Task: estimate the BLYP result for a film, in (010) orientation, of LaPt2GeSi (film thickness ca. 11 Å, Miller indices {100} in the underlying tetragonal lattice, Sc substitution at the outermost La positions).
Answer: near-Fermi-level density of states (DOS, window half-width ≈ 0.2 eV) 0.522 states/eV per atom

Q: What does PBE give for V2CrFe in P4/mmm?
A: The near-Fermi-level density of states (DOS, window half-width ≈ 0.2 eV) is 0.617 states/eV per atom and the mean Fermi velocity ⟨vF⟩ is 2.443 10⁵ m/s.

Task: estimate the PW91 result for FeCoNi in P3m1.
Answer: near-Fermi-level density of states (DOS, window half-width ≈ 0.2 eV) 1.179 states/eV per atom, mean Fermi velocity ⟨vF⟩ 2.508 10⁵ m/s, spin polarization near EF -74.16 % and largest atomic spin magnetic moment 2.589 μ_B

Task: estimate the PBE result for the (100) surface of HfNb3N4 in Imm2 (7.5 Å thick layer).
Answer: near-Fermi-level density of states (DOS, window half-width ≈ 0.2 eV) 0.613 states/eV per atom

Q: What does revPBE give for the (100) surface of CaCo2P2 in I4/mmm (7.7 Å film)?
A: The near-Fermi-level density of states (DOS, window half-width ≈ 0.2 eV) is 0.548 states/eV per atom and the largest atomic spin magnetic moment is 0.000 μ_B.

Q: What does PBE+D3(BJ) give for a free-standing 2D crystal of YNbSe4 in P2/m (N = 3 layers)?
A: The near-Fermi-level density of states (DOS, window half-width ≈ 0.2 eV) is 0.186 states/eV per atom.

Q: What does PBE give for the (010) surface of LiAuAsCl in Pmmn (14.3 Å thick layer)?
A: The near-Fermi-level density of states (DOS, window half-width ≈ 0.2 eV) is 0.157 states/eV per atom.

Task: estimate the r²SCAN result for the (001) surface of PtCu2Al2 in C2/m (8.9 Å thick layer).
Answer: near-Fermi-level density of states (DOS, window half-width ≈ 0.2 eV) 0.290 states/eV per atom